Calculated properties

DFT-r2SCAN predicts that a complex of Be-site B and Be-site B in wurtzite BeO (most stable geometry for each charge state) (remark: not checked against measurements) has a minimum principal component of the elastic dipole tensor for q = 0 (positive = expansive) of -10.6 eV, an intermediate eigenvalue of the elastic dipole tensor in charge state 0 (positive for lattice expansion) of 0.0 eV and a highest principal component of the elastic dipole tensor, P_max (charge state 0, positive for expansion of the host) of 21.0 eV.
DFT-r2SCAN predicts that a complex of a Ga vacancy and Ga-site Hf in β-Ga2O3 (most stable geometry for each charge state) (remark: the supercell may bias an open shell's anisotropy; not checked against measurements) has a minimum principal component of the elastic dipole tensor for q = 0 (positive = expansive) of -0.2 eV, an intermediate eigenvalue of the elastic dipole tensor in charge state 0 (positive for lattice expansion) of 2.2 eV and a highest principal component of the elastic dipole tensor, P_max (charge state 0, positive for expansion of the host) of 10.2 eV.
DFT-HSE06 predicts that Sn on Ge's site next to a vacancy of Si in zinc-blende SiGe (F-43m) (an ordered alloy, in its lowest form at each charge) (remark: not checked against measurements) has a minimum eigenvalue of the elastic dipole tensor P(q = -2), electron chemical potential at the VBM (positive for a defect that expands the host) of -21.9 eV, an intermediate principal value of the elastic dipole tensor (positive = expansive) for charge state -2, Fermi level at the VBM of 0.9 eV and a largest principal value of the elastic dipole tensor in charge state -2 with the Fermi level at the VBM (positive for lattice expansion) of 0.9 eV.
DFT-HSE06 gives a complex of Ga-site Zn and As-site N in ZB AsGa (most stable geometry for each charge state) a minimum eigenvalue of the elastic dipole tensor P(q = -1), electron chemical potential at the VBM (positive for a defect that expands the host) of -14.1 eV, an intermediate principal value of the elastic dipole tensor (positive = expansive) for charge state -1, Fermi level at the VBM of -14.1 eV and a largest principal value of the elastic dipole tensor in charge state -1 with the Fermi level at the VBM (positive for lattice expansion) of -12.6 eV.
DFT-r2SCAN gives a complex of Al-site Ge and O-site Cl in α-Al2O3 (most stable geometry for each charge state) (remark: not checked against measurements) a minimum principal component of the elastic dipole tensor for q = 0 (positive = expansive) of 25.9 eV, an intermediate eigenvalue of the elastic dipole tensor in charge state 0 (positive for lattice expansion) of 36.8 eV and a highest principal component of the elastic dipole tensor, P_max (charge state 0, positive for expansion of the host) of 43.8 eV.
DFT-r2SCAN gives a complex of a Hf vacancy and antisite Si on the Hf sublattice in HfO4Si (I4_1/amd) (most stable geometry for each charge state) (remark: the supercell may bias an open shell's anisotropy; not checked against measurements) a minimum principal component of the elastic dipole tensor for q = 0 (positive = expansive) of -2.5 eV, an intermediate eigenvalue of the elastic dipole tensor in charge state 0 (positive for lattice expansion) of 6.2 eV and a highest principal component of the elastic dipole tensor, P_max (charge state 0, positive for expansion of the host) of 18.5 eV.
DFT-HSE06 predicts that Cl on O's site next to a vacancy of O in rutile GeO2 (P42/mnm) (in the lowest form on its migration path) (remark: the pair may not be bound; a rival form or path lies close; not checked against measurements) has a minimum eigenvalue of the elastic dipole tensor P(q = +3), electron chemical potential at the VBM (positive for a defect that expands the host) of 21.1 eV, an intermediate principal value of the elastic dipole tensor (positive = expansive) for charge state +3, Fermi level at the VBM of 26.7 eV and a largest principal value of the elastic dipole tensor in charge state +3 with the Fermi level at the VBM (positive for lattice expansion) of 28.3 eV.
DD-r2SCAN gives a complex of Zr-site Y and Hf-site Mg in ordered Hf0.5Zr0.5O2 (Pc) (chemically ordered alloy, most stable configuration at every charge state) (remark: the pair may not be bound; not checked against measurements) a minimum eigenvalue of the elastic dipole tensor P(q = -3), electron chemical potential at the VBM (positive for a defect that expands the host) of 6.6 eV, an intermediate principal value of the elastic dipole tensor (positive = expansive) for charge state -3, Fermi level at the VBM of 17.0 eV and a largest principal value of the elastic dipole tensor in charge state -3 with the Fermi level at the VBM (positive for lattice expansion) of 19.5 eV.
DFT-r2SCAN predicts that a complex of an O interstitial and a substitutional Pt atom in diamond cubic Si (Fd-3m) (most stable geometry for each charge state) has a minimum principal component of the elastic dipole tensor for q = 0 (positive = expansive) of -3.0 eV, an intermediate eigenvalue of the elastic dipole tensor in charge state 0 (positive for lattice expansion) of -0.6 eV and a highest principal component of the elastic dipole tensor, P_max (charge state 0, positive for expansion of the host) of 21.4 eV.
DD-r2SCAN predicts that a complex of In-site Mo and In-site Al in bixbyite In2O3 (most stable geometry for each charge state) (remark: not checked against measurements) has a minimum eigenvalue of the elastic dipole tensor P(q = +3), electron chemical potential at the VBM (positive for a defect that expands the host) of -14.1 eV, an intermediate principal value of the elastic dipole tensor (positive = expansive) for charge state +3, Fermi level at the VBM of -10.3 eV and a largest principal value of the elastic dipole tensor in charge state +3 with the Fermi level at the VBM (positive for lattice expansion) of -8.6 eV.
DD-r2SCAN predicts that a complex of a F interstitial and Zr-site Ti in monoclinic O2Zr (P2_1/c) (most stable geometry for each charge state) (remark: the supercell may bias an open shell's anisotropy; not checked against measurements) has a minimum eigenvalue of the elastic dipole tensor P(q = -2), electron chemical potential at the VBM (positive for a defect that expands the host) of -2.7 eV, an intermediate principal value of the elastic dipole tensor (positive = expansive) for charge state -2, Fermi level at the VBM of 0.5 eV and a largest principal value of the elastic dipole tensor in charge state -2 with the Fermi level at the VBM (positive for lattice expansion) of 4.5 eV.
DFT-r2SCAN gives a complex of a Zn vacancy and Zn-site Be in zinc-blende SZn (F-43m) (in the lowest-energy configuration along its migration path) (remark: not checked against measurements) a minimum eigenvalue of the elastic dipole tensor P(q = -2), electron chemical potential at the VBM (positive for a defect that expands the host) of -10.3 eV, an intermediate principal value of the elastic dipole tensor (positive = expansive) for charge state -2, Fermi level at the VBM of -9.8 eV and a largest principal value of the elastic dipole tensor in charge state -2 with the Fermi level at the VBM (positive for lattice expansion) of -8.9 eV.